β-gallium; PBEsol; calculated band gap: 0.00 eV [measured: band gap 0 eV (β, a metal, no gap)]
silicon dioxide [I4/mmm], (001) biaxial strain, ε = +0.5%; HSE06@PBE; calculated band gap: 7.17 eV [measured: unstrained SiO2 (quartz, P3121): band gap 9.0 eV (approximate)]